DFT results

[DFT-PBEsol] W monomer on Ta(110) with a quarter of the first-layer atoms replaced by Ge (remark: not checked against measurements; the adatom is metastable, as it's lower once it enters or rearranges the surface; it may sink or react before it hops; probably depends on the cell's size; the clean slab's structure differs between functionals; the added element's arrangement is assumed): hopping diffusion barrier in the easiest direction = 1.663 eV
[PBE0-D3(BJ)//ωB97X-D3(BJ)] the gas-phase protolysis Pt(CH3)3Cp + CH3C(O)OH → Pt(CH3C(O)O)(CH3)2Cp + CH4 (remark: the same calculation in ωB97M-V missed its lab check on transition metals' reaction enthalpies): reaction enthalpy at 298 K = -13.9 kJ/mol
[DD-PBE0] water molecule added to amorphous indium–gallium oxide (In:Ga = 1:5), either intact or as two hydroxyl groups, mean over sites next to voids, EF = E_CBM, referenced to gas-phase water (remark: a learned potential made the glass; not checked against measurements, and a related check on crystals missed; without dispersion): formation energy (charge 0, as two hydroxyls) = -0.73 eV, formation energy (charge 0, as a whole molecule) = -0.35 eV
[rev-vdW-DF2//r2SCAN+rVV10] β-Si3N4(0001) with 6.0 NH2 and 6.0 NH per nm², etch step (*N)2(*NH)TiF + HF(g) + H2O(g) → (*N)2TiF2···*NH2 + H2O(g) (HF adding across the Ti-N back bond (to *NH), with H2O as the proton's relay; Ti in place of the reacting Si atom), 1.50 nm² cell (remark: r2SCAN+rVV10 missed its lab check on barriers; a lower path may exist): activation barrier (from the adsorbed state) = 1.00 eV, reverse barrier (from an intermediate) = 0.77 eV
[optB88-vdW//rev-vdW-DF2] cyclo[CCCHCHCH] adsorbed on Si-terminated PtSi(011) (axes b < a < c) precovered with 12.7 Pt per nm², 1.58 nm² cell (remark: the same calculation in rev-vdW-DF2 missed its lab check on clean surfaces; the surface itself rearranges; the layer rearranges into a lower form than its reference; the layer is metastable): formation energy (against CH4(g) and H2(g)) = 6.50 eV, change in adsorption energy from the clean surface (positive if weaker) = 0.51 eV
[HSE06 on r2SCAN+rVV10 geometries] strontium- and hafnium-codoped wurtzite GaN, with 4.17% and 4.17% of cation sites occupied, respectively, no applied stress, one quasirandom Ga₄₄Sr₂Hf₂N₄₈ supercell, single-domain homogeneous reversal by way of the h-BN-type structure: computed band gap (at the transition state) = 2.53 eV
[RPBE on r2SCAN+rVV10 geometries] short-circuited Ru/wz-AlN/Ru heterostructure with all layers (0001)-oriented, 8 cation planes thick, hcp Ru strained to fit the film, abrupt single-domain model, with 1/3 N removed for each outermost cation at its top interface, polarized away from the top interface (remark: not checked against measurements): out-of-plane electric field in the film (negative if it opposes the polarization) = 4.3 MV/cm
[r2SCAN+rVV10//rev-vdW-DF2] Ta(CH₃)₃Cl₂ on Si-terminated TaSi₂(10-12) with 6.5 preadsorbed CH₃ per nm², supercell area of 1.53 nm² (remark: the same calculation in rev-vdW-DF2 missed its lab check on clean surfaces; the surface itself rearranges): adsorption energy (negative if bound) = -0.58 eV